At the r2SCAN level, rhombohedral V2Ti2C3 [R3m] (+2% equibiaxial strain in (0001), other strain components zero) shows a nearest-neighbor distance averaged over all atoms of 2.070 Å, a shortest Ti nearest-neighbour distance of 2.081 Å and a distance from Ti to its farthest first-shell neighbor of 2.283 Å.

At the r2SCAN level, orthorhombic Ru2SrBaO6 [Imm2] (under uniaxial strain of +1.5% in the [001] direction, other dimensions fixed) shows a nearest-neighbor distance averaged over all atoms of 2.128 Å, a shortest Sr nearest-neighbour distance of 2.584 Å and a distance from Sr to its farthest first-shell neighbor of 3.157 Å.

At the PBEsol level, monoclinic PtCdSr3O6 [C2/c] (fixed Sr3CuPtO6 cell) shows a nearest-neighbor distance averaged over all atoms of 2.175 Å and a ⟨dNN⟩ (Cd site, 4-fold coordination) of 2.309 Å.

According to PBEsol, VRhCoNi [Pmmm] (on the lattice of VRhCoPt) (remark: doubtful) has a nearest-neighbor distance averaged over all atoms of 2.601 Å and a ⟨dNN⟩ (Ni site, 12-fold coordination) of 2.625 Å.

According to r2SCAN, orthorhombic Sc4As3S [Cmmm] (fixed Sc4P3S cell) has a nearest-neighbor distance averaged over all atoms of 2.641 Å and a ⟨dNN⟩ (As site, 6-fold coordination) of 2.648 Å.

According to r2SCAN, tetragonal IrAl2 [I4_1/amd] (fixed Al2Cu cell) has a nearest-neighbor distance averaged over all atoms of 2.564 Å and a ⟨dNN⟩ (Ir site, 12-fold coordination) of 2.637 Å.

At the r2SCAN level, trigonal TiAl2MgO6 [P-3m1] (fixed MgAl2ZrO6 cell) shows a nearest-neighbor distance averaged over all atoms of 1.907 Å and a ⟨dNN⟩ (Ti site, 6-fold coordination) of 2.054 Å.

According to PBEsol, orthorhombic AlNb3ZrN5 [Imm2] (fixed ZrNb3CrN5 cell) has a nearest-neighbor distance averaged over all atoms of 2.139 Å and a ⟨dNN⟩ (Al site, 6-fold coordination) of 2.085 Å.